First-principles data

| Compound | Symmetry | Case | Functional | Remark | Surface energy γ [J m⁻²] |
|---|---|---|---|---|---|
| strontium digermanide | I4_1/amd | (112)-oriented surface | r²SCAN | - | 0.5 |
| InBa3As3 | Pnma | (100)-oriented surface | r2SCAN+rVV10 | - | 0.5 |
| Zr8O3N2 | C2/m | (221)-oriented surface | r²SCAN | - | 1.8 |
| Mn5O8 | C2/m | (110)-oriented surface | r²SCAN | - | 1.1 |
| Zr2BaO5 | Cmcm | (100)-oriented surface | r²SCAN | - | 1.0 |
| Ca2TmTaO6 | Imm2 | (001) surface | r²SCAN | perhaps lowered by a distortion | 1.9 |
| SrZrO3 | Pnma | (100) surface | r²SCAN | - | 1.3 |
| Al2GaP3 | Imm2 | (132)-oriented surface | r²SCAN | - | 1.0 |